Calculated properties

a-In2O3, In atom (bonded to 6 O; 2.72 Å from the defect) at interstitial H (charge -1; as a hydroxyl; nearest metals In at 2.6 Å, In at 2.7 Å, In at 3.0 Å, In at 3.2 Å and In at 3.2 Å); r2SCAN meta-GGA (remark: such values missed their lab check, which had only other elements; a learned potential made the glass; it may ionize in a larger cell; metals trap two of the electrons, and in HSE06 such forms are almost never as stable as charge +1; includes a lasting rearrangement of the glass); ¹¹⁵In quadrupolar coupling constant C_Q: 261 MHz; asymmetry ηQ of the quadrupole coupling tensor: 0.87
amorphous In-Ga-O with In:Ga = 1:5, In atom (bonded to 6 O; to 5 O without the defect; 3.92 Å from the defect) at interstitial H (charge -1; as H on metal; nearest metals Ga at 1.7 Å, Ga at 1.8 Å, Ga at 2.3 Å, Ga at 2.8 Å and In at 3.3 Å); LAK on r2SCAN geometries (remark: such values missed their lab check, which had only other elements; a learned potential made the glass; usually not the lowest form at this charge); ¹¹⁵In quadrupolar coupling constant C_Q: 302 MHz
amorphous In-Ga-O with In:Ga = 1:1, In atom (bonded to 5 O; 3.51 Å from the defect) at interstitial H (charge -1; as H on metal; nearest metals In at 1.7 Å, In at 2.0 Å, Ga at 3.2 Å, Ga at 3.5 Å and In at 3.5 Å); HSE06 on r2SCAN geometries (remark: such values missed their lab check, which had only other elements; a learned potential made the glass; usually not the lowest form at this charge; includes a lasting rearrangement of the glass); ¹¹⁵In quadrupolar coupling constant C_Q: 257 MHz
amorphous oxide with a metal composition of In:Ga:Zn = 10:1:1, In atom (bonded to 6 O at 2.12 to 2.20 Å), undefected host, quenched structure no. 1; HSE06 on r2SCAN geometries (remark: such values missed their lab check, which had only other elements; a learned potential made the glass); ¹¹⁵In quadrupolar coupling constant C_Q: 117 MHz
amorphous InGaZnO4 cooled from the melt at 3 K/ps, In atom (bonded to 5 O; 2.81 Å from the defect) at interstitial H (charge -1; as H on metal; nearest metals Zn at 1.7 Å, In at 1.8 Å, In at 2.8 Å, Ga at 3.3 Å and Zn at 3.5 Å); HSE06 on r2SCAN geometries (remark: such values missed their lab check, which had only other elements; a learned potential made the glass; usually not the lowest form at this charge); ¹¹⁵In quadrupolar coupling constant C_Q: -165 MHz
amorphous In-Ga-Zn oxide (In:Ga:Zn = 2:1:1), In atom (bonded to 6 O at 2.09 to 2.32 Å), defect-free, quenched sample 6; HSE06 on r2SCAN geometries (remark: such values missed their lab check, which had only other elements; a learned potential made the glass); ¹¹⁵In quadrupolar coupling constant C_Q: 250 MHz
amorphous oxide with a metal composition of In:Ga:Zn = 4:1:1, In atom (bonded to 6 O; 3.76 Å from the defect) at an O vacancy holding two H (charge 0; as two H on metals; the missing O was bonded to 3 In and 1 Ga; nearest metals In at 2.2 Å, In at 2.2 Å, In at 2.2 Å, Ga at 2.3 Å and In at 3.1 Å); r2SCAN meta-GGA (remark: such values missed their lab check, which had only other elements; a learned potential made the glass); ¹¹⁵In quadrupolar coupling constant C_Q: 203 MHz; asymmetry ηQ of the quadrupole coupling tensor: 0.48
amorphous In-Ga-Zn oxide (In:Ga:Zn = 2:2:1), In atom (bonded to 6 O at 2.08 to 2.28 Å), defect-free, quenched sample 7; r2SCAN with semicore states (remark: such values missed their lab check, which had only other elements; a learned potential made the glass); ¹¹⁵In quadrupolar coupling constant C_Q: -219 MHz
amorphous In-Ga-O with In:Ga = 3:1, In atom (bonded to 5 O; to 6 O without the defect; 2.40 Å from the defect) at an O vacancy (charge 0; the missing O was bonded to 3 In and 1 Ga; nearest metals Ga at 1.6 Å, In at 1.9 Å, In at 2.4 Å, In at 2.5 Å and In at 3.7 Å); r2SCAN meta-GGA (remark: such values missed their lab check, which had only other elements; a learned potential made the glass); ¹¹⁵In quadrupolar coupling constant C_Q: 154 MHz; asymmetry ηQ of the quadrupole coupling tensor: 0.77
amorphous In-Zn-O with In:Zn = 1:3, In atom (bonded to 6 O; 3.18 Å from the defect) at an O vacancy holding one H (charge -1; as H on metal; the missing O was bonded to 1 In and 3 Zn; nearest metals Zn at 1.5 Å, Zn at 1.7 Å, Zn at 1.8 Å, Zn at 2.6 Å and Zn at 2.9 Å); LAK on r2SCAN geometries (remark: such values missed their lab check, which had only other elements; a learned potential made the glass; metals trap two of the electrons, and in HSE06 such forms are almost never as stable as charge +1); ¹¹⁵In quadrupolar coupling constant C_Q: -119 MHz
amorphous oxide with a metal composition of In:Ga:Zn = 1:3:2, In atom (with a share of the trapped electrons; neighbours O at 2.20, 2.30 and 2.45 Å; nearest metal Ga at 3.03 Å; 2.65 Å from the defect) at interstitial H (charge -1; as a hydroxyl; nearest metals Zn at 2.4 Å, In at 2.7 Å, In at 2.8 Å, Ga at 2.8 Å and Ga at 3.0 Å); r2SCAN meta-GGA (remark: such values missed their lab check, which had only other elements; a learned potential made the glass; it may ionize in a larger cell; metals trap two of the electrons, and in HSE06 such forms are almost never as stable as charge +1); ¹¹⁵In quadrupolar coupling constant C_Q: -256 MHz; asymmetry ηQ of the quadrupole coupling tensor: 0.80
amorphous In-Ga-Zn oxide (In:Ga:Zn = 1:1:2), In atom (bonded to 5 O at 2.09 to 2.37 Å), defect-free, quenched sample 3; r2SCAN meta-GGA (remark: such values missed their lab check, which had only other elements; a learned potential made the glass); ¹¹⁵In quadrupolar coupling constant C_Q: -233 MHz; asymmetry ηQ of the quadrupole coupling tensor: 0.68
amorphous oxide with a metal composition of In:Ga:Zn = 4:2:3, In atom (bonded to 6 O; 2.60 Å from the defect) at interstitial H (charge -1; as a hydroxyl; nearest metals In at 2.6 Å, In at 2.8 Å, Zn at 2.8 Å, In at 2.9 Å and Zn at 3.0 Å); r2SCAN meta-GGA (remark: such values missed their lab check, which had only other elements; a learned potential made the glass; it may ionize in a larger cell; metals trap two of the electrons, and in HSE06 such forms are almost never as stable as charge +1); ¹¹⁵In quadrupolar coupling constant C_Q: 195 MHz; asymmetry ηQ of the quadrupole coupling tensor: 0.75
amorphous oxide with a metal composition of In:Ga:Zn = 3:1:2, In atom (bonded to 6 O; 3.86 Å from the defect) at an O vacancy holding one H (charge +1; as H on metal; the missing O was bonded to 3 In; nearest metals In at 2.0 Å, In at 2.0 Å, In at 2.2 Å, Ga at 3.5 Å and Zn at 3.7 Å); r2SCAN meta-GGA (remark: such values missed their lab check, which had only other elements; a learned potential made the glass; the sign means little, as η is near 1); ¹¹⁵In quadrupolar coupling constant C_Q: -168 MHz; asymmetry ηQ of the quadrupole coupling tensor: 1
amorphous In-Ga-Zn oxide (In:Ga:Zn = 1:2:1), In atom (bonded to 5 O; to 6 O without the defect; 3.87 Å from the defect) at interstitial H (charge -1; as H on metal; nearest metals Zn at 1.6 Å, In at 1.9 Å, Ga at 2.8 Å, In at 2.9 Å and In at 2.9 Å); r2SCAN meta-GGA (remark: such values missed their lab check, which had only other elements; a learned potential made the glass; usually not the lowest form at this charge); ¹¹⁵In quadrupolar coupling constant C_Q: -353 MHz; asymmetry ηQ of the quadrupole coupling tensor: 0.86
amorphous In-Ga-O with In:Ga = 2:1, In atom (bonded to 5 O at 2.02 to 2.22 Å), undefected host, quenched structure no. 1; r2SCAN meta-GGA (remark: such values missed their lab check, which had only other elements; a learned potential made the glass); ¹¹⁵In quadrupolar coupling constant C_Q: 285 MHz; asymmetry ηQ of the quadrupole coupling tensor: 0.31
amorphous In-Zn oxide (In:Zn = 1:1), In atom (with a share of the trapped electrons; neighbours O at 2.11, 2.14, 2.26 and 2.46 Å; nearest metal In at 2.83 Å; 1.69 Å from the defect) at an O vacancy holding one H (charge -1; as H on metal; the missing O was bonded to 3 In and 1 Zn; nearest metals In at 1.7 Å, In at 2.3 Å, In at 2.5 Å, In at 2.5 Å and Zn at 3.5 Å); r2SCAN meta-GGA (remark: such values missed their lab check, which had only other elements; a learned potential made the glass; it may ionize in a larger cell; metals trap two of the electrons, and in HSE06 such forms are almost never as stable as charge +1); ¹¹⁵In quadrupolar coupling constant C_Q: -147 MHz; asymmetry ηQ of the quadrupole coupling tensor: 0.77
amorphous In-Ga-O with In:Ga = 1:2, In atom (with a share of the trapped electrons; neighbours O at 2.22, 2.27, 2.29, 2.31, 2.35 and 2.44 Å; nearest metal Ga at 2.62 Å; 2.78 Å from the defect) at interstitial H (charge -1; as a hydroxyl; nearest metals Ga at 2.3 Å, Ga at 2.6 Å, Ga at 2.7 Å, In at 2.8 Å and Ga at 3.1 Å); r2SCAN meta-GGA (remark: such values missed their lab check, which had only other elements; a learned potential made the glass; metals trap two of the electrons, and in HSE06 such forms are almost never as stable as charge +1; includes a lasting rearrangement of the glass); ¹¹⁵In quadrupolar coupling constant C_Q: -263 MHz; asymmetry ηQ of the quadrupole coupling tensor: 0.41
amorphous In-Ga-Zn oxide (In:Ga:Zn = 2:1:2), In atom (bonded to 6 O; 3.78 Å from the defect) at an O vacancy holding one H (charge +1; as H on metal; the missing O was bonded to 1 In, 1 Ga and 1 Zn; nearest metals Ga at 1.6 Å, Zn at 2.0 Å, In at 2.4 Å, Zn at 3.5 Å and Zn at 3.7 Å); r2SCAN meta-GGA (remark: such values missed their lab check, which had only other elements; a learned potential made the glass); ¹¹⁵In quadrupolar coupling constant C_Q: 153 MHz; asymmetry ηQ of the quadrupole coupling tensor: 0.70
amorphous In-Zn oxide (In:Zn = 5:1), In atom (bonded to 6 O; 3.99 Å from the defect) at an O vacancy holding one H (charge +1; as H on metal; the missing O was bonded to 4 In; nearest metals In at 2.2 Å, In at 2.3 Å, In at 2.5 Å, In at 2.7 Å and Zn at 2.9 Å); HSE06 on r2SCAN geometries (remark: such values missed their lab check, which had only other elements; a learned potential made the glass); ¹¹⁵In quadrupolar coupling constant C_Q: -109 MHz
amorphous oxide with a metal composition of In:Ga:Zn = 5:1:3, In atom (bonded to 6 O; 3.72 Å from the defect) at an O vacancy holding two H (charge 0; as two H on metals; the missing O was bonded to 3 In and 1 Zn; nearest metals In at 1.9 Å, In at 2.5 Å, In at 2.5 Å, Zn at 2.6 Å and In at 3.6 Å); r2SCAN meta-GGA (remark: such values missed their lab check, which had only other elements; a learned potential made the glass); ¹¹⁵In quadrupolar coupling constant C_Q: -57 MHz; asymmetry ηQ of the quadrupole coupling tensor: 0.84
amorphous In-Ga-Zn oxide (In:Ga:Zn = 5:1:6), In atom (neighbours O at 2.04, 2.06, 2.06 and 2.06 Å; nearest metal Zn at 3.08 Å; 2.31 Å from the defect) at an O vacancy (charge +2; the missing O was bonded to 2 In and 2 Zn; nearest metals In at 2.2 Å, Zn at 2.2 Å, Zn at 2.2 Å, In at 2.3 Å and Zn at 3.6 Å); LAK on r2SCAN geometries (remark: such values missed their lab check, which had only other elements; a learned potential made the glass; includes a lasting rearrangement of the glass); ¹¹⁵In quadrupolar coupling constant C_Q: 243 MHz; asymmetry ηQ of the quadrupole coupling tensor: 0.46